Simulation summary

Within rev-vdW-DF2, potassium mercury phosphide (K4HgP2) (space group R-3m) is found to have a CBM effective mass of 0.28 m₀.
ZnInSiN3 (space group Cc) (under biaxial strain of +2.4% in the (001) plane, other dimensions fixed) was studied in DFT (PBEsol), where its CBM effective mass equals 0.21 m₀.
Within r2SCAN meta-GGA, barium zirconium titanium oxide (Ba2ZrTiO6) (space group P4/mmm) (+1.5% uniaxial deformation along [110]) (remark: doubtful) is found to have a CBM effective mass of 0.76 m₀.
ordered W0.5Mo0.5Se2 (space group P-6m2) (-1% equibiaxial strain in (0001)) was studied in GLLB-SC, where its CBM effective mass equals 0.52 m₀.
Within PW91, thallium aluminum fluoride (TlAlF4) (space group I4/mcm) (+0.75% equibiaxial strain in (110)) is found to have a CBM effective mass of 0.54 m₀.
Within DFT-LDA, indium scandium oxide (InScO3) (space group R3m) is found to have a CBM effective mass of 0.29 m₀.
Within GLLB-SC, cubic perovskite TiBaO3 is found to have a CBM effective mass of 0.74 m₀. In the lab, TiBaO3 (P4mm) shows an electron mass of 6.5 m_e.
barium strontium titanium oxide (BaSrTi2O6) (space group P4/mmm) was studied in DFT (PBEsol), where its CBM effective mass equals 0.55 m₀.
Within DFT (PBEsol), Ge2HfTiO6 (space group Amm2) (remark: doubtful) is found to have a CBM effective mass of 0.59 m₀.
MgZn2O3 (space group P63mc) (at 6 GPa) was studied in DFT (PBEsol), where its CBM effective mass equals 0.22 m₀.
barium tungsten oxide (Ba3W2O9) (space group R-3c) (sheared by +2.25% between the [1-100] and [0001] axes) was studied in DFT-LDA (remark: doubtful), where its CBM effective mass equals 2.42 m₀.
sodium lanthanum titanium oxide (NaLaTi2O6) (space group I-42m) (at a pressure of 2 GPa) was studied in DFT (PBEsol) (remark: doubtful), where its CBM effective mass equals 0.69 m₀.
Ge2TiSnO6 (space group R3m) was studied in DFT (PBE), where its CBM effective mass equals 1.35 m₀.
beta-Ge3N4 (space group P63/m) was studied in DFT (PBE), where its CBM effective mass equals 0.23 m₀.
Within DFT (PBE), yttrium scandium aluminum oxide (YScAl2O6) (space group P21/c) is found to have a CBM effective mass of 0.51 m₀.
ilmenite-type TaLiO3 was studied in r2SCAN meta-GGA (remark: doubtful), where its CBM effective mass equals 2.88 m₀.
Within r2SCAN meta-GGA, potassium indium chloride (K3InCl6) (space group Fm-3m) (at a pressure of 4.5 GPa) is found to have a CBM effective mass of 0.50 m₀.
indium gallium aluminum nitride (In3GaAl2N6) (space group P3m1) was studied in DFT (PBE), where its CBM effective mass equals 0.09 m₀.
CdAlGaS4 (space group I-4) (-3% biaxial strain in the (110) plane) was studied in DFT (PBEsol), where its CBM effective mass equals 0.25 m₀.
Mo3WS6Se2 (space group Pm) (+1% uniaxial deformation along [010]) was studied in PBE+D3(BJ) (remark: doubtful), where its CBM effective mass equals 0.70 m₀.
defect stannite ZnIn2Se4 (space group I-42m) was studied in DFT-LDA, where its CBM effective mass equals 0.09 m₀.
ordered Al1.5Ga0.5S3 (space group R3) was studied in DFT-LDA, where its CBM effective mass equals 0.67 m₀.
Within DFT (PBEsol), a free-standing 2D crystal of ordered ReSe1.5S0.5 (remark: doubtful) is found to have a CBM effective mass of 1.09 m₀.
Within r2SCAN meta-GGA, Ni3TeO6 (space group R3) (-1% equibiaxial strain in (0001)) is found to have a CBM effective mass of 0.40 m₀.
Zn5S3SeTe (space group Imm2) (-1% equibiaxial strain in (001)) was studied in WC, where its CBM effective mass equals 0.14 m₀.
Within r2SCAN meta-GGA, lead cadmium selenide (PbCdSe2) (space group P3m1) (at a pressure of 2 GPa) is found to have a CBM effective mass of 0.35 m₀.
B6PN5 (space group P31m) was studied in r2SCAN meta-GGA, where its CBM effective mass equals 0.40 m₀.
Within GFN1-xTB (tight binding), B2NP (space group Pmm2) (at a pressure of 1 GPa) is found to have a CBM effective mass of 0.56 m₀.
lithium copper oxide (LiCuO) (space group I4/mmm) was studied in DFT (PBE) (remark: doubtful), where its CBM effective mass equals 0.66 m₀.
As2S3 (space group P-1) was studied in GLLB-SC, where its CBM effective mass equals 0.65 m₀.
yttrium scandium gallium nitride (YScGaN3) (space group Imm2) (at a pressure of 15 GPa) was studied in DFT (PBEsol), where its CBM effective mass equals 0.32 m₀.
SrKCO3F (space group P-6m2) (+1.5% uniaxial deformation along [0001]) was studied in DFT-LDA, where its CBM effective mass equals 0.58 m₀.